Simulation summary

Hf9WFe3P (space group P63/mmc) | PBE | E_form -0.28 eV/atom
barium strontium titanium oxide BaSrTi2O6 (space group #44) | rSCAN (remark: doubtful: it includes the strain energy of another functional's geometry) | E_form -3.40 eV/atom
terbium samarium manganese germanide TbSm2Mn2Ge3 (space group #63) | PBE | E_form -0.60 eV/atom
SnTe (space group Cmcm) | rev-vdW-DF2 | E_form -0.28 eV/atom [expt.: SnTe (cubic, Fm-3m): formation enthalpy = -61 kJ/mol]
Ni-Ag-Cu-Ga compound Ni2Ag3Cu2Ga (space group #47) | PBE | E_form 0.05 eV/atom
lanthanum yttrium aluminum oxide LaYAl2O6 (space group #123) | PBE | E_form -3.21 eV/atom
ZrSnS3Se (space group #156) | PBE+D3(BJ) | E_form -1.03 eV/atom
19H-SiC | PBE | E_form -0.27 eV/atom [expt.: SiC (phase not stated): formation enthalpy = -65.3 kJ/mol (298 K)]
lanthanum yttrium nitride LaY4N5 (space group #166) | r²SCAN | E_form -1.86 eV/atom
Nb2Se3Te (space group P-6m2), P3m1 order with 15% unlike pairs | PBE (remark: doubtful: it includes the strain energy of another functional's geometry) | E_form -0.69 eV/atom
Ge2SSe (space group #31) | r²SCAN (remark: doubtful: it includes the strain energy of another functional's geometry) | E_form -0.23 eV/atom
copper iron chloride CuFeCl4 (space group #65) | PBEsol | E_form -0.68 eV/atom
MoPBr (space group #187) | PBE+D3(BJ) | E_form -0.07 eV/atom
NiSO3F (space group #14) | PBE+U | E_form -1.62 eV/atom
hafnium zirconium oxide HfZrO4 (space group #65) | LDA | E_form -3.76 eV/atom
Ga4TeSe2S (space group #156) | LDA (remark: doubtful: it includes the strain energy of another functional's geometry) | E_form -0.51 eV/atom